Compound  Case  Functional  Remark  Si vacancy formation energy [eV]  Si self-interstitial formation energy [eV]
Si self-diffusion along the Σ9 (114)[1-10] symmetric tilt grain boundary in diamond-cubic Si  charge 0  DFT (PBEsol)  not checked against measurements  2.39  1.85